{"formula": "Si4O5N2 in the amorphous state", "case": "reaction Si-N + NH3 → Si-NH2 + H-N of one molecule with one Si-N bond, single site selected for low ETS, d(Si–N) = 1.81 Å, attacked Si bonded to 2 O + 2 N, leaving N to 3 Si, ∠Si–N–Si = 86° and 150° from this bond", "xc": "PBE0-D3(BJ) on r2SCAN+rVV10 geometries", "remark": "not checked against measurements; a learned potential made the glass; other bonds change too", "ΔE(free molecule + empty glass → pre-reaction complex) [eV]": -0.98}
{"formula": "zinc blende aluminum arsenide", "case": "point defect Si(Al), 1E20 defects/cc, defect charge +1, free-carrier scattering off", "xc": "HSE06 (partly with r2SCAN force constants) + T-matrix and Boltzmann transport", "remark": "the same calculation in r2SCAN missed its lab check on dopants that give free carriers; the defect's scattering is probably a little low", "avg. phonon-defect relaxation rate 1/τ_def (f = 0.5 THz) [ns⁻¹]": 0.0019, "avg. phonon-defect relaxation rate 1/τ_def (f = 1 THz) [ns⁻¹]": 0.034, "avg. phonon-defect relaxation rate 1/τ_def (f = 1.5 THz) [ns⁻¹]": 0.22, "avg. phonon-defect relaxation rate 1/τ_def (f = 2 THz) [ns⁻¹]": 1.4, "avg. phonon-defect relaxation rate 1/τ_def (f = 3 THz) [ns⁻¹]": 18, "avg. phonon-defect relaxation rate 1/τ_def (f = 4 THz) [ns⁻¹]": 21}
{"formula": "amorphous SiO2 with 4.1 OH per nm²", "case": "reaction [C2H3O2]* + HfI4 → I* + [C2H3O2]HfI3 at a full inhibitor layer of acetic acid (bound by AcOH + OH* → C2H3O2* + H2O; 3.4 per nm²), 1.45 nm² cell, gas at 10 Pa", "xc": "transition-state theory on HSE06-D3(BJ)//r2SCAN+rVV10", "remark": "not checked against measurements; one patch of a glass that a learned potential made; the slab has a lower form; with estimated vibrations", "log10 of the first-order rate constant for reaction of the adsorbed species, in s⁻¹, at 250 °C": -7.3}
{"formula": "the gas-phase dissociation Ru(CO)3(NMe3) → Ru(CO)2(NMe3) + CO", "xc": "PBE0-D3(BJ)//ωB97X-D3(BJ)", "remark": "not checked against measurements", "D_0 [eV]": 1.80}
{"formula": "amorphous 2:3:1 indium-gallium-zinc oxide", "case": "Ga atom (bonded to 5 O at 1.86 to 2.04 Å), defect-free, melt-quenched sample 2", "xc": "r2SCAN with semicore states", "remark": "such values missed their lab check; a learned potential made the glass", "⁷¹Ga C_Q [MHz]": 16.8}
{"formula": "F-covered monoclinic HfO2(-111), 18.3 F atoms/nm²", "case": "reaction Hf* + 4 F* + 2 SiCl4(g) → Hf vacancy + HfF2Cl2(g) + 2 SiFCl3(g) at a top Hf atom (originally bonded to already come out onto the surface, 6.3 Å from its site, and has 6 F), reconstructed surface, 1.31 nm² cell", "xc": "rev-vdW-DF2//r2SCAN+rVV10", "remark": "r2SCAN+rVV10 missed its lab check on which materials etch; the surface has many rebuilt forms, and lower ones may exist; the surface is metastable, as it has a lower form", "energy change of the overall reaction per etched atom [eV]": 1.71}
{"formula": "clean Si(001)-(2×1) with one subsurface Ga atom just below the reaction site", "case": "reaction BH3(g) → BH2* + H* (dissociative adsorption) at the two atoms of one dimer (bare Si and bare Si), in-plane supercell area 2.36 nm²", "xc": "r2SCAN+rVV10", "R(B-Si) in the transition-state geometry, new bond [angstrom]": 1.97, "R(H-Si) in the transition-state geometry, new bond [angstrom]": 1.52, "TS bond length of the B–H bond that is cleaved [angstrom]": 2.00, "lower bound on ν_imag at the transition state [1/cm]": 238}
{"formula": "gaseous Ru(CO)3(NH3)⁺", "case": "doublet, cation of: amminetricarbonylruthenium", "xc": "ωB97X-D3(BJ)", "max. Hirshfeld spin population per carbonyl ligand": 0.01, "net Hirshfeld spin of the NH3 fragment": 0.01}
{"formula": "Pt2Al", "sg": "Pnma", "case": "r²SCAN geometry, b < a < c setting", "xc": "r2SCAN + spin-orbit coupling", "areal ballistic conductance for transport normal to the (111) plane [×10¹⁵ S/m²]": 0.445}
{"formula": "Cl-covered InP(110) at a coverage of 4.1 Cl atoms/nm², starting from the clean surface", "case": "1.47 nm² slab cell", "xc": "r2SCAN+rVV10", "remark": "a rebuilt layer, which a real surface needn't reach; from a provisional projection", "average Cl–In ICOHP of added Cl bonded to 2 In [eV]": -3.62, "avg. Cl-In bond order from ICOBI, added Cl on 2 In": 0.52}
{"formula": "H atom transfer from adsorbed AlH(CH3)2 to the Al-terminated Al3Ta(110) surface, leaving Al(CH3)2*", "xc": "r2SCAN+rVV10//rev-vdW-DF2", "remark": "the same calculation in rev-vdW-DF2 missed its lab check; the top lies below the separated reactants or products", "activation energy from the adsorbed reactant [eV]": 0.55, "transition-state energy relative to the gas-phase reactant [eV]": -1.41}
{"formula": "P in place of one N atom 4.3 Å below the TiN(100) surface", "xc": "RPBE on rescaled rev-vdW-DF2 geometries", "remark": "the same calculation in rev-vdW-DF2 missed its lab check on pure metals", "substitution energy (P taken from gaseous PH3 minus 3/2 H2, N returned to gaseous NH3 minus 3/2 H2) [eV]": 3.11}
{"formula": "thermal ALD cycle Co2(CO)8 → purge → AlCl3 → purge → H2 → purge for CoAl on the Al/Co-terminated (110) surface of CoAl", "case": "doses: 10 Pa for 2 s then 100 Pa for 10 s then 100 Pa for 10 s, with 5 s purges", "xc": "a mean-field microkinetic model on rev-vdW-DF2 (worse than guessing on published processes)", "remark": "this model missed its lab check; growth from the precursor alone may be false; the model has no sink for the precursor's carbon, so any that stays limits growth; by-products leave only because the model's crowding weakens their binding; unlimited, CVD-like growth from an endless supply of gas, off the film's composition, with solid C favoured", "net Al GPC at 100 °C [atoms/nm²]": 0.015, "net Co GPC at 100 °C [atoms/nm²]": 6.6, "net Al GPC at 200 °C [atoms/nm²]": 0.057, "net Co GPC at 200 °C [atoms/nm²]": 5900, "net Al GPC at 300 °C [atoms/nm²]": 0.068, "net Co GPC at 300 °C [atoms/nm²]": 170000}
{"formula": "tetragonal (P42/nmc) Hf0.5Zr0.5O2 with La on 6.25% of the cation sites, Ti on 3.12% of the cation sites and compensating vacancies on 1.56% of the O sites", "case": "stress-free, one quasi-random Zr15Hf14La2TiO63 cell", "xc": "LDA", "remark": "not checked against measurements; the tetragonal cell is distorted, and is tetragonal only on average", "orientationally averaged ε∞": 5.38}
{"formula": "a single Ru adatom on two layers of pseudomorphic Cu on Co(0001)", "xc": "RPBE", "remark": "the added element's arrangement is assumed", "adatom–Cu bond length (shortest) at the lowest-barrier diffusion transition state [angstrom]": 2.42, "adatom z coordinate at the saddle point of the easiest hop, with the clean surface's topmost atom at z = 0 [angstrom]": 1.89, "q_Bader(TS), lowest-barrier hop [e]": 0.02, "abs(ms) of the adatom from Hirshfeld partitioning, saddle point of the lowest-barrier hop [μ_B]": 2.17}
{"formula": "4H-silicon carbide", "case": "point defect C(i), 4H polytype, charge +2, Cs symmetry, atom: the defect's C, with 1 C and 2 Si as neighbours", "xc": "r²SCAN", "Einstein frequency along the stiffest axis (all other atoms fixed) [1/cm]": 1265, "Einstein-oscillator wavenumber ν̃_E for one atom vibrating along its second-stiffest axis in an otherwise rigid lattice [1/cm]": 651, "Einstein wavenumber along the softest principal axis (all other atoms fixed) [1/cm]": 424}
{"formula": "partially F-substituted Si(111):H (one H per top Si atom, 0.9 H nm⁻² exchanged for F)", "case": "1.15 nm² slab cell", "xc": "HSE06//r2SCAN+rVV10", "remark": "r2SCAN+rVV10 missed its lab check on level shifts", "valence band maximum of the slab's upper half relative to vacuum [eV]": -5.36, "lowest unoccupied eigenvalue of the upper half of the slab, aligned to the vacuum level [eV]": -3.66}
{"formula": "amorphous Si3N4, surface groups: 4.3 NH2/nm² + 4.3 NH/nm²", "case": "reaction [C11H19O2]* + Hf(NMe2)4 → NMe2* + [C11H19O2]Hf(NMe2)3 (Hf(NMe2)4 = tetrakis(dimethylamido)hafnium) at a full inhibitor layer of 2,2,6,6-tetramethyl-3,5-heptanedione (enol) (bound by Hthd + NH2* → C11H19O2* + NH3; 1.7 per nm²), less one molecule per cell,, in-plane cell area 1.16 nm²", "xc": "ωB97M-V//r2SCAN+rVV10", "remark": "not checked against measurements; from a constrained structure, not a true saddle; its edge-sharing tetrahedra may be unusually reactive; one patch of a glass that a learned potential made; other bonds change too; the reference layer relaxed to a lower form; the slab has a lower form", "ΔETS (vs. separated reactants) [eV]": 4.16, "activation barrier from the adsorbed state [eV]": 5.34}
{"formula": "bare tungsten(110)", "case": "reaction Hf(NEtMe)4 → Hf(NEtMe)3* + NEtMe* (Hf(NEtMe)4 = tetrakis(ethylmethylamido)hafnium) at a full inhibitor layer of (dimethylamino)trimethylsilane (bound by SiMe3(NMe2) → SiC5H14N* + ½ H2; 2.0 per nm²), in-plane cell area 1.48 nm²", "xc": "rev-vdW-DF2//r2SCAN+rVV10", "remark": "not checked against measurements; the inhibitors move aside, over an unknown barrier", "ΔETS (vs. separated reactants) [eV]": 1.80, "shift of the transition-state energy by the inhibitor, inhibited less uninhibited surface, each at its best site [eV]": 4.50, "adsorbed-product state energy with respect to the isolated reactants [eV]": 0.92}
{"formula": "wz-ZnO", "case": "biaxially strained (-2%) (0001) film, coherent polarization reversal through the layered hexagonal phase", "xc": "HSE06 on r2SCAN+rVV10 geometries", "calculated band gap (at the transition state) [eV]": 2.86}
{"formula": "H-covered Ru(0001) (θ = 1 ML, fcc sites)", "case": "N atom (in C9H24NO3Si, which has no bond to the surface; bonded to 3 H and C; donating an H bond to O) of reacted (3-aminopropyl)triethoxysilane (turned into C9H24NO3Si (with H from the slab, with no bond to the surface)), coverage = 0.63/nm2", "xc": "r2SCAN ΔSCF on r2SCAN+rVV10 geometries", "remark": "not checked against measurements; other products may be lower", "initial-state part of the N 1s shift (relative to N bonded to 2 H and C in gaseous APTES, after adding the adsorbate-free surface's work function) [eV]": 4.76}
{"formula": "Si40O40N18C10H14 model of amorphous SiOCN with 11 at.% hydrogen", "case": "one H2 molecule, site: one cell's bottleneck, ring: 11 Si, 5 N, 6 O, center to nearest atom of undisturbed glass: 1.84 Å, shortest contact: H–H 1.86 Å", "xc": "r2SCAN on r2SCAN+rVV10 geometries", "remark": "not checked against measurements; the glass is a bond-switching model; one of the path's saddles is unconfirmed, so the barrier may be too low", "activation energy for permeation, from the gas phase to the top of the easiest path through the glass [eV]": 0.09, "percolation barrier for diffusion through the glass, measured from the deepest site [eV]": 0.14}
{"formula": "a-InZnO (In:Zn = 1:3)", "case": "O atom (bonded to 3 In and 1 Zn; 2.27 Å from the defect) at interstitial H (charge +1; as a hydroxyl; nearest metals Zn at 2.4 Å, Zn at 2.4 Å, Zn at 2.4 Å, In at 2.5 Å and In at 2.7 Å)", "xc": "LAK on r2SCAN geometries", "remark": "such values missed their lab check; a learned potential made the glass", "C_Q (e²qQ/h) of ¹⁷O [MHz]": 1.90}
{"formula": "gas-phase electron-impact dissociative ionization SnClBr + e⁻ → Br⁺ + SnCl + 2e⁻", "xc": "B2GP-PLYP-D3(BJ)//ωB97X-D3(BJ)", "remark": "not checked against measurements", "thermochemical threshold Eth(0 K) [eV]": 15.06}
{"formula": "HfCl4 adsorbed on bare tetragonal SrTiO3(001) with TiO2 termination", "case": "coverage 0.83 × 10¹⁴ cm⁻², molecular state", "xc": "r2SCAN+rVV10", "remark": "not checked against measurements; the real surface's reconstruction is left out", "ΔE_ads (negative means binding) [eV]": -5.33}
{"formula": "the aqueous conversion of [Cd(HPO4)(H2O)5] (distorted octahedral, singlet, ligand bound by 1 phosphoryl O, protonated at phosphoryl O) to [Cd(HPO4)(H2O)6] (capped trigonal prismatic, singlet, ligand bound by 1 phosphoryl OH, protonated at coordinated phosphoryl O)", "case": "balanced by liquid water; ligand, in any protonation state: phosphate", "xc": "r2SCAN-D4/SMD//B3LYP-D4 with no outer waters", "remark": "not checked against measurements", "standard free energy change ΔG° at 25 °C [kJ/mol]": 12.5}
{"formula": "α-gallium nitride", "case": "point defect As(N), lowest formation energy configuration for each q", "xc": "HSE06", "remark": "not checked against measurements", "ε(+1/0) − Ev [eV]": 0.45, "shift per unit pressure of the (+1/0) defect level measured from the valence band edge, ET − EV [meV/GPa]": 0, "d[EC − ε(+1/0)]/dP [meV/GPa]": 38, "experiment": "GaN (P63mc): defect level above the valence band 0.6 eV (for As, donor-like state, approximate value)"}
{"formula": "aqueous cleavage of the Si-H bond of Si(SiH3)(CH3)(OH)-H (a cluster model of silicon with carbon) by HF2⁻", "case": "extra explicit waters: 3, etchant: 1 M, mechanism: associative", "xc": "ωB97M-V/SMD//B3LYP-D4", "remark": "this method missed its lab check", "activation free energy at 25 °C (largest rise from the reactants or any earlier minimum) [kJ/mol]": 60.1, "log₁₀(k_TST/s⁻¹) per bond (25 °C, [etchant] = 1 M)": 2.3, "decimal logarithm of the second-order Eyring rate coefficient per bond in dm³ mol⁻¹ s⁻¹ at 25 °C and infinite dilution": 2.3}
{"formula": "adsorbed Co4 cluster on the basal plane of monolayer 1T-HfS2", "case": "putative global minimum, unreacted with the surface", "xc": "PBEsol", "remark": "the same calculation in r2SCAN+rVV10 missed its lab check; the flat form isn't level", "−E_form per atom of the adsorbed cluster, relative to isolated adatoms (positive = stable) [eV]": -0.08, "formation energy per atom with respect to bulk metal [eV]": 1.04, "Eb = (E_slab + n E_atom − E_cluster/slab)/n [eV]": 4.78}
{"formula": "gas-phase ligand substitution of the iridium acetylacetonate complex Ir(acac)(CO)2 with BCl3 yielding IrCl(CO)2 and BCl2OC(CH3)(CHC(CH3)(O))", "case": "acac: acetylacetonate", "xc": "PBE0-D3(BJ)//ωB97X-D3(BJ)", "remark": "not checked against measurements", "enthalpy of the singlet transition state for step 1 of 2 relative to the separated reactants at 298 K [kJ/mol]": -1.0}
{"formula": "CaPdSn2", "sg": "Cmcm", "case": "crystal structure from r2SCAN, cell edges a, c, b in order of increasing length", "xc": "PBEsol + Boltzmann transport with a constant relaxation time", "remark": "the same calculation in r2SCAN missed its lab check on Hall coefficients for a constant mean free path; a component's sign depends on the scattering that is assumed", "weak-field ordinary Hall coefficient at 295 K with the magnetic field along the a axis [×10⁻¹⁰ m³/C]": 1.85, "ordinary Hall coefficient for B ∥ b and ωcτ ≪ 1 at 295 K (RH < 0 for electrons) [×10⁻¹⁰ m³/C]": 3.57, "normal Hall coefficient at 295 K in a weak magnetic field parallel to c (negative for n-type conduction) [×10⁻¹⁰ m³/C]": 4.24, "295 K ordinary Hall coeff. (low field, avg. over directions, − for electrons, + for holes) [×10⁻¹⁰ m³/C]": 3.22}
{"formula": "solid W(acac)(OMe)3O", "case": "molecular solid, P21/c, 4 f.u. per primitive cell", "xc": "rev-vdW-DF2", "calculated density [g/cc]": 2.237, "lattice parameter (unique axis) [angstrom]": 11.958, "wavenumber of the lowest-lying optical phonon at the Brillouin zone center [1/cm]": 18}